Formula	Symmetry	System	Functional	Result
CsTmO2	R-3m	on the lattice of RbTmO2	OFR2	magnetic moment 0.50 μ_B/atom
Ag₂InSbSe₄	Cmme, #67	-	DFT-PBEsol	average DOS within approximately ±0.4 eV of the Fermi level 0.276 states/eV per atom
La₂Fe₄AsPN₂	Amm2, #38	without spin polarization	DFT-PBEsol	average DOS within approximately ±0.4 eV of the Fermi level 0.759 states/eV per atom; ΔE relative to the FM-initialized calculation 0.12 meV per Fe atom
C12H4Cl4Se2S4	P-1	-	hybrid DFT (HSE06)	calculated band-gap energy 0.22 eV